With DFT (PBEsol), we obtain for Y4SiGeS2 in No. 119 a density of states within about 0.4 eV of the Fermi level of 0.277 states/eV per atom.

With DFT (r2SCAN), we obtain for a substitutional Ni impurity at the Cu site (Ni_Cu) (site 2 of 2) in gamma′-Cu3Al (site fraction 1/24) a density of states within about 0.4 eV of the Fermi level of 0.302 states/eV per atom.

Calculations on Mn3Au4 in No. 139 with WC (remark: not the ground state) yield a density of states within about 0.4 eV of the Fermi level of 0.583 states/eV per atom, a spin polarisation near the Fermi level of -37.56 % and a largest spin moment on one atom of 3.716 μB.

With hybrid DFT (HSE06), we obtain for a substitutional Ir impurity at the Al site (Ir_Al) (site 2 of 3) in MoAl5 in No. 182 (site fraction 1/40) a density of states within about 0.4 eV of the Fermi level of 0.237 states/eV per atom.

Calculations on a substitutional Ca impurity at the Mg site (Ca_Mg) in Mg3Ir2CuIn3 in No. 189 (site fraction 1/9) with hybrid DFT (HSE06) yield a density of states within about 0.4 eV of the Fermi level of 0.348 states/eV per atom.

Calculations on Cd substituting for Ti in D019 Ti3In in P63/mmc (1 in 18) with hybrid DFT (HSE06) yield a density of states within about 0.4 eV of the Fermi level of 0.692 states/eV per atom.

Calculations on SrPt3P in No. 12 with SCAN+rVV10 yield a density of states within about 0.4 eV of the Fermi level of 0.401 states/eV per atom.

Calculations on ZrNbW2N4 in No. 187 with HISS yield a density of states within about 0.4 eV of the Fermi level of 0.182 states/eV per atom.

With DFT (PBEsol), we obtain for a substitutional Zn impurity at the In site (Zn_In) (next to 5 Ca, 3 In, 3 Pt and 1 Sn) in Ca2Pt2In3Sn in No. 8 (x_Zn = 8.33%) a density of states within about 0.4 eV of the Fermi level of 0.380 states/eV per atom.

With hybrid DFT (HSE06), we obtain for a substitutional La impurity at the Hf site (La_Hf) (13-fold site) in Hf5Te4 in No. 87 (x_La = 6.67%) a density of states within about 0.4 eV of the Fermi level of 0.471 states/eV per atom.

With TM, we obtain for Re substituting for W (next to 4 Mo and 4 W) in NbW2Mo in F-43m (1 in 16) a density of states within about 0.4 eV of the Fermi level of 0.460 states/eV per atom.

With r²SCAN+SOC, we obtain for Lu2Sc4Al2N in I4/mmm a density of states within about 0.4 eV of the Fermi level of 0.816 states/eV per atom and an energy of mixing from Sc6Al2N and Lu6Al2N in the Fm-3m structure of 4.136 meV/atom.

With vdW-DF-cx, we obtain for In3N2As in No. 156 a density of states within about 0.4 eV of the Fermi level of 0.142 states/eV per atom.

With hybrid DFT (HSE06), we obtain for Zr6C5O in C2/m a density of states within about 0.4 eV of the Fermi level of 0.190 states/eV per atom.

Calculations on Zr substituting for La in CaLa2Ag6 in P6/mmm (1 in 6) with DFT (PBEsol) yield a density of states within about 0.4 eV of the Fermi level of 0.708 states/eV per atom.

Calculations on a substitutional Hf impurity at the Sc site (Hf_Sc) (11-fold site) in Sc4Ir2Au in No. 166 (site fraction 1/16) with DFT (PBEsol) yield a density of states within about 0.4 eV of the Fermi level of 0.567 states/eV per atom.

Calculations on a substitutional Cd impurity at the Au site (Cd_Au) in AuSb2S2 in No. 2 (site fraction 1/6) with DFT-LDA yield a density of states within about 0.4 eV of the Fermi level of 0.264 states/eV per atom.

Calculations on Zr4NiP in No. 124 with DFT (r2SCAN) yield a density of states within about 0.4 eV of the Fermi level of 0.849 states/eV per atom.

With r²SCAN+SOC, we obtain for Cd substituting for Rh (site 2 of 2) in NbRh in Pmma (16.7% Cd) a density of states within about 0.4 eV of the Fermi level of 0.758 states/eV per atom.

With r²SCAN+SOC, we obtain for Cu11Al in No. 189 (remark: doubtful) a density of states within about 0.4 eV of the Fermi level of 0.268 states/eV per atom.

With r²SCAN+SOC, we obtain for a substitutional Cu impurity at the Zn site (Cu_Zn) in ZnSn2 in No. 225 (site fraction 1/8) (remark: doubtful) a density of states within about 0.4 eV of the Fermi level of 0.298 states/eV per atom.

With r²SCAN+SOC, we obtain for a neutral Ta monovacancy (V_Ta) (site 3 of 3) in ZrTa5Mo6 in No. 12 (periodic cell with 24 atoms) a density of states within about 0.4 eV of the Fermi level of 0.954 states/eV per atom.

With SOGGA, we obtain for Zr4AuSnC2 in P-6m2 a density of states within about 0.4 eV of the Fermi level of 0.530 states/eV per atom.

With DFT (r2SCAN), we obtain for Nb3Mo4 in No. 148 a density of states within about 0.4 eV of the Fermi level of 0.598 states/eV per atom.

Calculations on a neutral In monovacancy (V_In) in Pd2InO4 in No. 88 (periodic cell with 28 atoms) with DFT (PBEsol) yield a density of states within about 0.4 eV of the Fermi level of 0.614 states/eV per atom.

With DFT-LDA, we obtain for Y2Sc4Ge3O2 in I4/mmm a density of states within about 0.4 eV of the Fermi level of 0.520 states/eV per atom.

With mBEEF, we obtain for a neutral Zr monovacancy (V_Zr) (next to 12 Cr and 4 Zr) in Zr3Cr8Al in No. 156 (periodic cell with 36 atoms) a density of states within about 0.4 eV of the Fermi level of 1.087 states/eV per atom.

Calculations on CoPtPdCu in P4mm with DFT (PBEsol) yield a density of states within about 0.4 eV of the Fermi level of 0.877 states/eV per atom, a spin polarisation near the Fermi level of -47.46 % and a largest spin moment on one atom of 1.984 μB.

With DFT (r2SCAN), we obtain for Ti6AuGa5 in Immm a density of states within about 0.4 eV of the Fermi level of 0.784 states/eV per atom.

Calculations on a substitutional Pt impurity at the Ta site (Pt_Ta) (site 2 of 2) in tantalum triselenide in No. 11 (site fraction 1/8) with hybrid DFT (HSE06) yield a density of states within about 0.4 eV of the Fermi level of 0.229 states/eV per atom.

Calculations on Sn substituting for Ni in L10 NiFe in P4/mmm (6.25% Sn) with MS-PBEl yield a density of states within about 0.4 eV of the Fermi level of 0.590 states/eV per atom, a spin polarisation near the Fermi level of -39.79 %, a net spin moment of the cell of 52.73 μB and a largest spin moment on one atom of 2.744 μB.

With rMS-RPBEl, we obtain for a substitutional Re impurity at the W site (Re_W) (next to 3 Mo, 2 Nb and 3 W) in Nb2W5Mo5 in No. 12 (x_Re = 6.67%) a density of states within about 0.4 eV of the Fermi level of 0.487 states/eV per atom.